Simulation summary

When the Mg_{In} defect (site 1 of 2) in CaIn6Sn [P4/mmm] (1 in 24) is calculated with hybrid DFT (HSE06), the substitutional energy is 0.00 eV. When Ta2W3Mo2 [R-3m] is calculated with EAM (force field), the Voigt–Reuss–Hill shear modulus is 116.6 GPa, the Young's modulus E in the Hill approximation is 303.8 GPa, the C11 is 416.6 GPa, the C12 is 181.5 GPa, the C13 is 173.5 GPa and the C33 is 419.9 GPa. When the (311) surface plane of PtAg3 [Pm-3m] (4.8 Å film) is calculated with HSE03 (remark: doubtful: it includes the strain energy of another functional's geometry), the surface formation energy is 1.09 J/m². We ran DFT (r2SCAN) on the (001) surface plane of BaIr4Si4 [I4/m] (6.1 Å film) and found that its surface formation energy is 1.63 J/m². When the (10-10) surface plane of C14 Laves phase KNa2 (12.7 Å film) is calculated with DFT-PBEsol, the workfunction is 2.46 eV. We ran DFT-PBEsol on a neutral Sb vacancy (site 2 of 5) in In5GaPSb5 [Cm] (36-atom cell, from the pure elements) (remark: doubtful) and found that its E_f is 1.86 eV. We ran OFR2 on Mn2Sb2O7 [Fd-3m] (remark: not the ground state) and found that its DOS near EF (about ±0.4 eV) is 0.156 states/eV per atom, its spin polarisation of the electronic states near the Fermi level is 91.73 % and its largest local spin magnetic moment μ_spin is 4.544 μB. When a film, in (101) orientation, of CuGa2Te4 (about 10 Å thick (on the ordered crystal's own axes)) is calculated with v2-sregTM, the workfunction is 5.15 eV. We ran optB88-vdW on a sheet of InBiS [C2/m] (2 layers) and found that its electron affinity (EA) is 4.01 eV. When a neutral P vacancy in In2PAs [P3m1] (36-atom cell) is calculated with DFT (r2SCAN), the average nearest-neighbor outward relaxation at the defect site is -0.221 Å and the greatest distance moved by any host atom is 0.687 Å. When the (001) surface plane of BaPdSi [P2_13] (10.0 Å film) is calculated with MACE-MPA-0 (machine-learned potential), the surface formation energy is 0.79 J/m². We ran DFT (r2SCAN) on the (010) surface of orthorhombic MnNiGe [Pnma] (3.6 Å film) and found that its magnetization M is 1.35 Bohr magnetons per atom.